Simulation summary

Formula; Case; Method; Remark; O 1s binding energy shift in the initial-state approximation, relative to the O mean in the pristine film [eV]; Initial-state chemical shift of the O 1s XPS binding energy from the same atom's defect-free value [eV]
amorphous In-Zn oxide (In:Zn = 2:1); "O atom (bonded to 1 In and 3 Zn; 2.75 Å from the defect) at interstitial H (charge +1; as a hydroxyl; nearest metals Zn at 2.3 Å, Zn at 2.4 Å, In at 2.7 Å, Zn at 2.9 Å and In at 2.9 Å)"; r²SCAN; "not checked against measurements; a learned potential made the glass; without the cell's charged background, about 0.2 eV higher per unit of positive charge; with the core hole its sign may differ"; 0.02; 0.07
a-InGaZnO4 model prepared by cooling at 3 K/ps; "O atom (bonded to 2 In and 2 Ga; 3.34 Å from the defect) at an O vacancy (charge 0; the missing O was bonded to 1 In, 1 Ga and 1 Zn; nearest metals Ga at 1.6 Å, Zn at 1.6 Å, In at 1.9 Å, Ga at 3.5 Å and Ga at 3.6 Å)"; r²SCAN; "not checked against measurements; a learned potential made the glass; with the core hole its sign may differ"; 0.73; 0.01
non-crystalline In–Ga–Zn oxide with [In]:[Ga]:[Zn] = 2:1:2; "O atom (bonded to 1 In, 1 Ga and 1 Zn; 3.49 Å from the defect) at an O vacancy (charge +2; the missing O was bonded to 3 In and 1 Zn; nearest metals Zn at 2.0 Å, In at 2.2 Å, In at 2.6 Å, Zn at 2.8 Å and In at 3.2 Å)"; r²SCAN; "not checked against measurements; a learned potential made the glass; without the cell's charged background, about 0.2 eV higher per unit of positive charge; with the core hole its sign may differ"; -0.28; -0.08
non-crystalline Ga-Zn oxide of metal composition Ga:Zn = 5:1; "O atom (bonded to 3 Ga; 3.61 Å from the defect) at interstitial H (charge -1; as a hydroxyl; nearest metals Ga at 2.4 Å, Ga at 2.5 Å, Ga at 2.5 Å, Ga at 2.7 Å and Ga at 2.9 Å)"; r²SCAN; "not checked against measurements; a learned potential made the glass; metals trap two of the electrons; includes a lasting rearrangement of the glass; without the cell's charged background, about 0.2 eV higher per unit of positive charge; with the core hole its sign may differ"; -0.57; 0.04
non-crystalline In-Ga oxide of metal composition In:Ga = 1:2; "O atom (bonded to 1 In and 2 Ga; 2.53 Å from the defect) at an O vacancy holding one H (charge -1; as H on metal; the missing O was bonded to 1 In and 2 Ga; nearest metals Ga at 1.7 Å, Ga at 1.9 Å, In at 2.2 Å, In at 3.2 Å and Ga at 3.5 Å)"; r²SCAN; "not checked against measurements; a learned potential made the glass; the structure isn't a minimum in HSE06; metals trap two of the electrons, and in HSE06 such forms are almost never as stable as charge +1; without the cell's charged background, about 0.2 eV higher per unit of positive charge; with the core hole its sign may differ"; -0.08; 0.12
non-crystalline In–Ga–Zn oxide with [In]:[Ga]:[Zn] = 1:2:1; "O atom (bonded to 1 In, 1 Ga and 2 Zn; 3.84 Å from the defect) at an O vacancy (charge +2; the missing O was bonded to 1 In and 2 Zn; nearest metals Zn at 2.0 Å, In at 2.0 Å, Zn at 2.1 Å, Ga at 3.5 Å and In at 3.7 Å)"; r²SCAN; "not checked against measurements; a learned potential made the glass; includes a lasting rearrangement of the glass; without the cell's charged background, about 0.2 eV higher per unit of positive charge; with the core hole its sign may differ"; 0.55; 0.36
non-crystalline Ga-Zn oxide of metal composition Ga:Zn = 1:5; "O atom (bonded to 1 Ga and 3 Zn; 3.60 Å from the defect) at an O vacancy holding one H (charge -1; as H on metal; the missing O was bonded to 4 Zn; nearest metals Zn at 1.6 Å, Zn at 1.8 Å, Zn at 2.1 Å, Zn at 2.3 Å and Zn at 3.1 Å)"; r²SCAN; "not checked against measurements; a learned potential made the glass; it may ionize in a larger cell; metals trap two of the electrons, and in HSE06 such forms are almost never as stable as charge +1; without the cell's charged background, about 0.2 eV higher per unit of positive charge; with the core hole its sign may differ"; 0.23; -0.58
amorphous Ga-Zn oxide (Ga:Zn = 2:1); "O atom (bonded to 2 Ga and 1 Zn; 2.89 Å from the defect) at an O vacancy holding one H (charge +1; as H on metal; the missing O was bonded to 3 Ga; nearest metals Ga at 1.8 Å, Ga at 1.9 Å, Ga at 2.9 Å, Ga at 3.5 Å and Zn at 3.5 Å)"; r²SCAN; "not checked against measurements; a learned potential made the glass; without the cell's charged background, about 0.2 eV higher per unit of positive charge; with the core hole its sign may differ"; -0.13; 0.09
non-crystalline In–Ga–Zn oxide with [In]:[Ga]:[Zn] = 1:3:6; "O atom (bonded to 2 In and 2 Zn; 2.84 Å from the defect) at an O vacancy (charge 0; the missing O was bonded to 3 In and 1 Zn; nearest metals In at 2.0 Å, Zn at 2.4 Å, In at 2.5 Å, In at 2.5 Å and In at 3.0 Å)"; r²SCAN; "not checked against measurements; a learned potential made the glass; it may ionize in a larger cell; with the core hole its sign may differ"; -0.32; 0.21
non-crystalline In-Zn oxide of metal composition In:Zn = 5:1; "O atom (bonded to 4 In; 3.83 Å from the defect) at interstitial H (charge +1; as a hydroxyl; nearest metals In at 2.6 Å, In at 2.6 Å, In at 2.6 Å, In at 2.8 Å and Zn at 2.8 Å)"; r²SCAN; "not checked against measurements; a learned potential made the glass; includes a lasting rearrangement of the glass; without the cell's charged background, about 0.2 eV higher per unit of positive charge; with the core hole its sign may differ"; 0.02; -0.07
amorphous In-Ga-Zn oxide (In:Ga:Zn = 3:2:1); "O atom (bonded to 1 In, 1 Ga and 2 Zn; 2.44 Å from the defect) at an O vacancy (charge +2; the missing O was bonded to 1 In and 2 Ga; nearest metals In at 2.3 Å, Ga at 2.3 Å, Ga at 2.4 Å, In at 2.9 Å and In at 3.4 Å)"; r²SCAN; "not checked against measurements; a learned potential made the glass; includes a lasting rearrangement of the glass; without the cell's charged background, about 0.2 eV higher per unit of positive charge; with the core hole its sign may differ"; 0.44; 0.23
amorphous In-Ga oxide (In:Ga = 2:1); "O atom (bonded to 3 In and 1 Ga; 3.77 Å from the defect) at an O vacancy holding one H (charge +1; as H on metal; the missing O was bonded to 2 In and 1 Ga; nearest metals In at 1.9 Å, Ga at 2.0 Å, In at 2.5 Å, In at 3.4 Å and In at 3.4 Å)"; r²SCAN; "not checked against measurements; a learned potential made the glass; without the cell's charged background, about 0.2 eV higher per unit of positive charge; with the core hole its sign may differ"; -0.32; 0.17